Compound	Case	Theory	Remark	Result
the aqueous cleavage of the Si-H bond of Si(OSiH3)3-H (a cluster model of silicon's native oxide) by HCl	3 further explicit waters, etchant at 1 mol/L, its parts already together, direct path with no adduct	PBE0-D3(BJ)/SMD//B3LYP-D4	this method missed its lab check; the change with temperature is unreliable	log10 of the reaction rate per bond in 1/s from the Eyring equation at 80 °C with the preassociated etchant complex at 1 M -7.7
aqueous-phase scission of the germanium–oxygen bond in Ge(OH)3-OGe(OH)3 (a molecular model for GeO2) by NH3	3 added explicit waters, c(etchant) = 1 mol/L, along the associative path	LC-ωPBE-D3(BJ)/SMD//B3LYP-D4	this method missed its lab check; the change with temperature is unreliable	lg(k/s⁻¹) per bond from Eyring theory at 80 °C and c(etchant) = 1 mol/L 1.8